Compound; Space group; System; Method; Result
Mo1 Ta2 Ti1; Immm; (010)-oriented surface, 4.6 Å thick film; r²SCAN+SOC; WF 4.61 eV
Hf1 O3 Zn1; R3c; -; HSE06; hole effective mass (harmonic mean over directions) 2.526 m_e